{"formula": "TaBi₃O₇", "sg": "C222₁, #20", "xc": "r²SCAN shifted to the HSE06 gap", "refractive index at long wavelengths": 2.39, "electronic permittivity": 5.70, "refractive index at 589 nm": 2.49, "birefringence at long wavelengths": 0.041, "birefringence at 589 nm": 0.045, "Abbe number": 17}
{"formula": "Ga₈ZnMg₂", "sg": "P4/mmm, #123", "xc": "r2SCAN meta-GGA", "colour CIELAB (L*)": 94, "colour CIELAB (a*)": 0.00, "colour CIELAB (b*)": -1, "colour CIELAB (C*)": 1}
{"formula": "Tl3AgU2S6", "sg": "C2/m", "xc": "r²SCAN+rVV10", "field gradient Vzz (Ag) [×10²¹ V/m²]": -2.88, "field gradient's asymmetry (Ag)": 0.81}
{"formula": "Zn₃Zr₂Sc₃", "sg": "Immm, #71", "xc": "r2SCAN meta-GGA", "permittivity at 633 nm (ε1)": 1.5, "permittivity at 633 nm (ε2)": 21}